Formula  Space group  System  Functional  Remark  Result
CuTlO2  P6_3/mmc  biaxially strained by +3% in the (0001) plane  PBEsol  -  total energy per atom referenced to zero strain 8.695 meV atom⁻¹; mean in-plane stress σ_∥ (positive = tensile) 3.141 GPa
wurtz-stannite Cu2MgSiS4  -  +1.5% (100) biaxial strain, out-of-plane dimension fixed  MACE-MPA-0+D3(BJ) (machine-learned potential)  -  total energy per atom referenced to zero strain 4.254 meV atom⁻¹; mean in-plane stress σ_∥ (positive = tensile) 2.387 GPa
MgMnO2  P21/m  +2.25% shear strain between [100] and [010]  PET-OMat-S (machine-learned potential)  -  total energy per atom referenced to zero strain 1.215 meV atom⁻¹; σ_shear 1.653 GPa
Ca2PbCl6  P-31m  -1.5% biaxial strain in the (0001) plane  vdW-DF-cx  -  total energy per atom referenced to zero strain 1.880 meV atom⁻¹; mean in-plane stress σ_∥ (positive = tensile) -0.700 GPa
ordered Hf0.5Zr0.5CoZn  Amm2  shear strain of +3% between the [010] and [100] directions  PET-OMat-S (machine-learned potential)  -  total energy per atom referenced to zero strain 3.904 meV atom⁻¹; σ_shear 2.718 GPa
Ag4Ge2S4TeSe  Cm  -1% biaxial strain in the (001) plane  r2SCAN  -  total energy per atom referenced to zero strain 1.181 meV atom⁻¹; mean in-plane stress σ_∥ (positive = tensile) -0.754 GPa
CSi5  R32  biaxially strained by +0.5% in the (0001) plane  N12  -  total energy per atom referenced to zero strain 0.609 meV atom⁻¹; mean in-plane stress σ_∥ (positive = tensile) 1.395 GPa
ZnPt2Fe  P4/mmm  +2.4% (001) biaxial strain, out-of-plane dimension fixed  MACE-MPA-0 (machine-learned potential)  -  total energy per atom referenced to zero strain 19.42 meV atom⁻¹; mean in-plane stress σ_∥ (positive = tensile) 8.462 GPa
Re4Cr3  I4/mmm  shear strain of +2.25% between the [100] and [001] directions  MACE-MPA-0 (machine-learned potential)  -  total energy per atom referenced to zero strain 2.491 meV atom⁻¹; σ_shear 2.626 GPa
Pd2BaAsSb  I4/mmm  shear strain of +4.5% between the [001] and [110] directions  PET-OMAD-S (machine-learned potential)  -  total energy per atom referenced to zero strain 5.511 meV atom⁻¹; σ_shear 1.764 GPa
post-perovskite Fe2O3  Cmcm  biaxially strained by +1.2% in the (010) plane  PET-OMat-S (machine-learned potential)  -  total energy per atom referenced to zero strain 3.137 meV atom⁻¹; mean in-plane stress σ_∥ (positive = tensile) 4.064 GPa
cubic antiperovskite SnSr3O  -  shear strain of +3% between the [110] and [001] directions  MACE-MPA-0+D3(BJ) (machine-learned potential)  -  total energy per atom referenced to zero strain 3.296 meV atom⁻¹; σ_shear 1.326 GPa
RuO4  C2/c  -1% biaxial strain in the (100) plane  PET-OMAD-S+D3(BJ) (machine-learned potential)  -  total energy per atom referenced to zero strain 0.229 meV atom⁻¹; mean in-plane stress σ_∥ (positive = tensile) -0.253 GPa
L12 TiPd3  Pm-3m  -3% biaxial strain in the (111) plane  MACE-MPA-0 (machine-learned potential)  -  total energy per atom referenced to zero strain 37.35 meV atom⁻¹; mean in-plane stress σ_∥ (positive = tensile) -14.18 GPa
CuPtF4  Immm  +3% [100] uniaxial strain, lateral dimensions fixed  PET-OMat-S (machine-learned potential)  -  total energy per atom referenced to zero strain 2.864 meV atom⁻¹; uniaxial stress (+ tensile, − compressive) 2.099 GPa
21H-SiC  -  biaxially strained by +1% in the (0001) plane  Vashishta (force field)  -  total energy per atom referenced to zero strain 2.835 meV atom⁻¹; mean in-plane stress σ_∥ (positive = tensile) 4.320 GPa
NbSe2Cl2  -  free-standing 2D crystal, uniaxial strain of +2% in the sheet plane, transverse to the shortest primitive vector, no Poisson relaxation  r2SCAN  -  total energy per atom referenced to zero strain 2.677 meV atom⁻¹; σ_2D (uniaxial, tensile positive) 1.305 N/m
GaCu4Y5  P4/mmm  +2.4% [001] uniaxial strain, lateral dimensions fixed  PBEsol  doubtful  total energy per atom referenced to zero strain 4.588 meV atom⁻¹
ordered Cu2Hf0.5Zr0.5Se3  Pm  -0.8% [010] uniaxial strain  rev-vdW-DF2  -  total energy per atom referenced to zero strain 0.488 meV atom⁻¹; uniaxial stress (+ tensile, − compressive) -0.850 GPa
AlGa3In2As6  C222  +3% (001) biaxial strain, out-of-plane dimension fixed  PBEsol  doubtful: two programs disagree under PBEsol  total energy per atom referenced to zero strain 17.74 meV atom⁻¹
Pb5SnSe6  P-3m1  +2% uniaxial strain along [0001]  PET-OMAD-S (machine-learned potential)  -  total energy per atom referenced to zero strain 1.065 meV atom⁻¹; uniaxial stress (+ tensile, − compressive) 0.609 GPa
HgCd5O6  C2/m  biaxially strained by -0.8% in the (001) plane  SevenNet-0 (machine-learned potential)  -  total energy per atom referenced to zero strain 1.002 meV atom⁻¹; mean in-plane stress σ_∥ (positive = tensile) -1.447 GPa
GeSiCSn  I2_12_12_1  +2% [010] uniaxial strain, lateral dimensions fixed  PBEsol  -  total energy per atom referenced to zero strain 3.818 meV atom⁻¹; uniaxial stress (+ tensile, − compressive) 3.504 GPa
TiCo6Al6  Immm  -1% biaxial strain in the (001) plane  EAM (force field)  doubtful: it relaxed to a cell whose proportions differ from the given one's by over 8%  total energy per atom referenced to zero strain 1.172 meV atom⁻¹; mean in-plane stress σ_∥ (positive = tensile) -1.303 GPa
NaBaHgBi  F-43m  +1.5% biaxial strain in the (111) plane, other dimensions held  PBEsol  -  total energy per atom referenced to zero strain 2.317 meV atom⁻¹; mean in-plane stress σ_∥ (positive = tensile) 0.865 GPa
AlIn3NAs3  P3m1  biaxially strained by -1.2% in the (0001) plane  HSE06  -  total energy per atom referenced to zero strain 3.052 meV atom⁻¹; mean in-plane stress σ_∥ (positive = tensile) -1.578 GPa
MgPbSe2  Pmmn  shear strain of +3% between the [010] and [100] directions  r2SCAN+rVV10  -  total energy per atom referenced to zero strain 3.393 meV atom⁻¹; σ_shear 1.257 GPa
Mg3S2Te  P-3m1  -3% [11-20] uniaxial strain  PBEsol  -  total energy per atom referenced to zero strain 5.993 meV atom⁻¹; uniaxial stress (+ tensile, − compressive) -3.256 GPa
SrLi2K2P2  R-3m  biaxially strained by -3% in the (0001) plane  PBEsol  -  total energy per atom referenced to zero strain 10.19 meV atom⁻¹; mean in-plane stress σ_∥ (positive = tensile) -1.804 GPa
Bi3SbV4O16  P2  +1.6% biaxial strain in the (100) plane  PBEsol  -  total energy per atom referenced to zero strain 2.190 meV atom⁻¹; mean in-plane stress σ_∥ (positive = tensile) 1.928 GPa
ZnSe  -  shear strain of +3.6% between the [110] and [001] directions  PBEsol  -  total energy per atom referenced to zero strain 3.588 meV atom⁻¹; σ_shear 1.430 GPa
Hg5MgTe6  P3m1  +1.5% [11-20] uniaxial strain, lateral dimensions fixed  SevenNet-l3i5 (machine-learned potential)  -  total energy per atom referenced to zero strain 1.226 meV atom⁻¹; uniaxial stress (+ tensile, − compressive) 0.706 GPa